Computed values

[rVV10] Pt3S4Se2 in P-3m1, +3% biaxial strain in the (0001) plane, other dimensions held: mean in-plane normal stress in the tension-positive convention = 6.091 GPa
[PBEsol] BaO₆SrZr₂ in Imm2, orthorhombic, biaxially strained by -3% in the (010) plane, cell otherwise fixed: mean in-plane normal stress in the tension-positive convention = -14.21 GPa
[PBEsol] GeO₈Zr₃ in I4̄2m, tetragonal, (001) plane strained biaxially by +2.4%: mean in-plane normal stress in the tension-positive convention = 11.08 GPa
[LDA] Hf₂O₈TiZr in P4̄2m, tetragonal, (001) plane strained biaxially by -1.5%: mean in-plane normal stress in the tension-positive convention = -8.101 GPa